Calculated properties

With r2SCAN+rVV10, we obtain for Bi4Cd3MgK2 (No. 115) a total DOS at the Fermi energy of 0.422 per eV per atom.

With r2SCAN+U, we obtain for AcCe3Te2F8 (No. 156) an E_form of -3.89 eV atom⁻¹.

With r2SCAN+U, we obtain for NaCoF3 (Cmcm) a ρ of 4.05 g cm⁻³ and a decomposition energy ΔE_d (compound minus competing phases) of 15 meV atom⁻¹.

With DFT (r2SCAN), we obtain for Sr3BaSb2O (No. 107) a net magnetic moment μ of 0.00 μB per atom.

With r2SCAN+rVV10, we obtain for Zn2Cs3F7 (No. 139) a net magnetic moment μ of 0.00 μB per atom.

Calculations on Ba2CoSi2O7 (C2/c) with r2SCAN+U yield a largest atomic magnetic moment of 2.52 μB, a magnetic polarization J of 0.00 T and an energetic preference for ferromagnetism over the lowest-lying alternative ordering of -3 meV per magnetic atom.

Calculations on VIrO4 (No. 63) with r2SCAN+U yield a net magnetic moment μ of 0.00 μB per atom.

With r2SCAN+rVV10, we obtain for NaCl·H2O (No. 51) a shear modulus of 11 GPa and an elastic modulus (E) of 29 GPa.